| compound | symmetry | theory | remark | me* [m₀] |
|---|---|---|---|---|
| YScAl2O6 | R3 | PBEsol | - | 0.69 |
| Ga4AlP2N3 | No. 8 | r2SCAN | - | 0.14 |
| MoSeTe | No. 160 | r2SCAN | - | 0.54 |
| Al6AsP5 | Cm | PBEsol | doubtful | 0.31 |